Simulation summary

We ran RPBE//r2SCAN+rVV10 on the vacancy left by removing a top Cr atom (originally bonded to 5 F) and 3 F on CrF₃(011̄2) slab at its fivefold-coordinated site (cell area 1.27 nm²) (remark: not checked against measurements; includes a rearrangement of the surface) and found that its change in energy once the other metal atoms can change sites is -0.86 eV.

We ran HSE06-D3(BJ)//r2SCAN+rVV10 on the vacancy left by removing a top Fe atom (originally bonded to 5 F) and 3 F on FeF₃(011̄2) slab at its fivefold-coordinated site (cell area 1.33 nm²) (remark: not checked against measurements) and found that its change in energy once the other metal atoms can change sites is -0.43 eV.